First-principles data

[r²SCAN molecular dynamics] bare Al(100), recoil ejection of Al from the surface, kick along the outward normal to the Al atom, which has 12 Al-Al bonds to the surface and lies 2.03 Å below the highest atom, 1.27 nm² cell at 0 K, one trajectory after a recoil of 12.36 eV: Al restoring force (t = 118.74 fs) = 0.66 eV/Å, Al restoring force (t = 135.32 fs) = 0.61 eV/Å